First-principles data

| compound | space group | system | method | mean radial shift ⟨Δr⟩ of the defect's first neighbours (negative if inward) [angstrom] | displacement d_max of the most displaced host atom [angstrom] |
|---|---|---|---|---|---|
| AlN3Sc2 | C2/m, monoclinic | neutral Al antisite on the Sc site (site 1 of 2), supercell size: 36 atoms | LDA | -0.068 | 0.092 |
| ordered Mg0.2Zn0.8O | Cm, monoclinic | neutral vacant Zn site (site 3 of 4), supercell size: 30 atoms | PBEsol | 0.208 | 0.237 |